First-principles data

Task: estimate the r²SCAN with semicore states result for a Ga atom (bonded to 4 O at 1.81 to 1.90 Å) in InGaZnO4 in a low-density amorphous state at 5.24 g/cm³ (defect-free, melt-quenched sample 1) (remark: such values missed their lab check; a learned potential made the glass).
Answer: C_Q(⁷¹Ga) 31.1 MHz